Simulation summary

PBEsol (partly with r2SCAN force constants) + T-matrix and Boltzmann transport gives Al in an interstitial position (Al_i) in carbon in Fd-3m (q = -1, n_def = 1 × 10²⁰ cm⁻³, no scattering by free carriers) (remark: the same calculation in r2SCAN missed its lab check on dopants that give free carriers; from a small supercell, whose images affect the defect strongly) an average rate of phonon scattering by defects at 4 THz of 1.2 ns⁻¹, an average rate of phonon scattering by defects at 6 THz of 8.1 ns⁻¹, an average rate of phonon scattering by defects at 8 THz of 53 ns⁻¹, an average rate of phonon scattering by defects at 12 THz of 320 ns⁻¹, an average rate of phonon scattering by defects at 16 THz of 240 ns⁻¹ and an average rate of phonon scattering by defects at 24 THz of 220 ns⁻¹.

PBEsol (partly with r2SCAN force constants) + T-matrix and Boltzmann transport predicts that Na on Si's site in 4H-SiC in P63mc (4H polytype, quasi-cubic (k) Si site, charge -3, no free-carrier scattering, 1e20 defects/cm³) (remark: the same calculation in r2SCAN missed its lab check on dopants that give free carriers; the defect's scattering is probably a little low; from a small supercell, whose images affect the defect strongly) has an average rate of phonon scattering by defects at 2 THz of 0.30 ns⁻¹, an average rate of phonon scattering by defects at 3 THz of 1.6 ns⁻¹, an average rate of phonon scattering by defects at 4 THz of 7.4 ns⁻¹, an average rate of phonon scattering by defects at 6 THz of 270 ns⁻¹, an average rate of phonon scattering by defects at 8 THz of 110 ns⁻¹ and an average rate of phonon scattering by defects at 12 THz of 100 ns⁻¹.

HSE06 (partly with r2SCAN force constants) + T-matrix and Boltzmann transport gives an O atom occupying an As lattice site (O_As) in gallium arsenide (1×10²⁰ cm⁻³ defects in the -1 charge state, O displaced from the lattice site on relaxation, without phonon–carrier scattering) (remark: the same calculation in r2SCAN missed its lab check on dopants that give free carriers; the defect's scattering is probably a little low; from a small supercell, whose images affect the defect strongly) an average rate of phonon scattering by defects at 0.5 THz of 0.66 ns⁻¹, an average rate of phonon scattering by defects at 1 THz of 49 ns⁻¹, an average rate of phonon scattering by defects at 1.5 THz of 58 ns⁻¹, an average rate of phonon scattering by defects at 2 THz of 46 ns⁻¹, an average rate of phonon scattering by defects at 3 THz of 97 ns⁻¹ and an average rate of phonon scattering by defects at 4 THz of 66 ns⁻¹.